Compound & Theory & Distance to the nearest Pd atom (at the easiest hop's saddle) [Å] & Height above the clean surface's outermost atom (at the easiest hop's saddle) [Å] & Bader charge (at the easiest hop's saddle) [e] & Magnitude of its Hirshfeld spin moment (at the easiest hop's saddle) [μB] \\
\hline
isolated S adatom on Pd(111) & PBEsol & 2.17 & 1.46 & -0.14 & 0.00 \\